{"compound": "YPt2B", "space_group": "P6222", "system": "(11-22) surface", "method": "r²SCAN", "work function [eV]": 4.11}
{"compound": "Nd8V7SiO32", "space_group": "I222", "method": "r²SCAN", "mean atomic volume [Å^3/atom]": 14.4}